Calculated properties

The band of the Si-O stretch of O bonded to B and Si (mixed with the B-O stretch of OH bonded to B and Hf; one mode per cell) at the reacting site after the step B-O-H* + HfCl4 → B-O-HfCl3* + HCl (earlier: BCl3 binds at O-H and loses Cl as HCl, then H2O replaces the grafted group's Cl with OH, releasing HCl (twice)) on α-cristobalite SiO2(101) with a single-silanol density of 4.9 nm⁻² (1.6 nm² supercell) was studied in r2SCAN+rVV10 (remark: such values missed their lab check in r2SCAN+rVV10; the product may have lower forms), where its harmonic vibrational frequency equals 1066 1/cm and its ω_harm (D in place of H) equals 1056 1/cm.